| Compound | System | Method | Remark | Bader charge on that O atom [e] |
|---|---|---|---|---|
| a-InGaZnO4 (cooled at 3 K/ps) with interstitial O | -1 charge state, O coordinated by two Ga (1.94, 2.04 Å) and one In (2.29 Å) | r2SCAN | a learned potential made the glass | -1.00 |
| interstitial O in amorphous In-Ga-Zn oxide (In:Ga:Zn = 1:3:6) | charge -1, with O bonded to Ga at 1.85 Å, Ga at 1.93 Å | r2SCAN | a learned potential made the glass; a lower form of another sort isn't counted | -0.95 |
| O_i defect in amorphous In-Ga-Zn oxide, cation ratio In:Ga:Zn = 1:1:2 | charge -1, with O bonded to Ga at 1.95 Å, Zn at 2.05 Å, In at 2.15 Å | r2SCAN | a learned potential made the glass | -1.00 |
| O_i defect in amorphous In-Ga-Zn oxide, cation ratio In:Ga:Zn = 5:1:6 | charge -1, with O bonded to Zn at 1.99 Å, Zn at 2.00 Å, In at 2.22 Å, In at 2.50 Å | r2SCAN | a learned potential made the glass | -1.13 |
| O_i defect in amorphous In-Ga-Zn oxide, cation ratio In:Ga:Zn = 1:4:1 | charge -1, with O bonded to Ga at 1.88 Å, Ga at 1.89 Å | r2SCAN | a learned potential made the glass; a lower form of another sort isn't counted | -0.99 |